Calculations on aluminum at the Σ5 [001](310) symmetrical tilt grain boundary in fcc iridium (substituted for Ir, areal solute concentration 1.07 atoms/nm²) with r²SCAN yield a minimum Al-Ir distance of 2.44 Å, a Bader charge on the aluminum solute of 2.28 e and a normal expansion relative to the clean grain boundary of -0.02 Å.